First-principles data

α-cristobalite SiO2(101) surface with 4.9 single silanol groups per nm², band of the rock of CH3 bonded to C (2 modes per cell) at the reacting site after the step O-H* + Ru(EtCp)(dmpd) → O-Ru(EtCp)* + Hdmpd (dmpd = 2,4-dimethylpentadienyl), cell area 1.6 nm²
functional: r2SCAN+rVV10
remark: such values missed their lab check in r2SCAN+rVV10; the product may have lower forms
ω_harm (lowest mode of the band): 1069 1/cm
harmonic vibrational frequency of the band's highest mode: 1093 1/cm

β-Si3N4(0001) with NH2 and NH coverages of 6.0 and 6.0 nm⁻², band of the antisymmetric Mo-F stretch of F bonded to Mo (mixed with the wag of NH2 bonded to Si; motion of the slab's own bonds; 5 modes per cell) at the reacting site before the step N-MoF5* + NH3 → N-MoF4(NH2)* + HF (earlier: MoF6 binds at N-H and loses F as HF; one surface proton had also moved), cell area 1.5 nm²
functional: r2SCAN+rVV10
remark: such values missed their lab check in r2SCAN+rVV10; less sure, as it couples to atoms that were held
ω_harm (lowest mode of the band): 526 1/cm
harmonic vibrational frequency of the band's highest mode: 617 1/cm
harmonic wavenumber for polarization perpendicular to the surface: 570 1/cm
harmonic frequency for in-plane polarization: 547 1/cm

otherwise H-covered Si(001)-2×1, band of the C-H stretch of CH bonded to C and Si (2 modes per cell) at the reacting site after the step C2H2(g) → C2H2* (at the two atoms of one dimer (bare Si and bare Si)), 2.4 nm² cell
functional: r2SCAN+rVV10
remark: the product may have lower forms
ω_harm (lowest mode of the band): 3087 1/cm
harmonic vibrational frequency of the band's highest mode: 3110 1/cm

(0001)-oriented α-Al2O3 with a hydroxylated surface (15.3 bridging OH sites/nm²), band of the bend of OH bonded to two Al and Hf (the lower in wavenumber of 2 such; 2 modes per cell) at the reacting site before the step O-HfCl3* + H2O → O-HfCl2(OH)* + HCl (earlier: HfCl4 binds at O-H and loses Cl as HCl), cell area 1.4 nm²
functional: r2SCAN+rVV10
remark: such values missed their lab check in r2SCAN+rVV10; less sure, as it couples to atoms that were held
ω_harm (lowest mode of the band): 844 1/cm
harmonic vibrational frequency of the band's highest mode: 868 1/cm

clean (0001) surface of ruthenium, band of the symmetric C-H stretch of CH3 bonded to N (4 modes per cell) at the reacting site after the step Hf(NMe2)4 → Hf(NMe2)3* + NMe2*, cell area 1.0 nm²
functional: r2SCAN+rVV10
remark: such values missed their lab check in r2SCAN+rVV10; the product may have lower forms
ω_harm (lowest mode of the band): 2879 1/cm
harmonic vibrational frequency of the band's highest mode: 2916 1/cm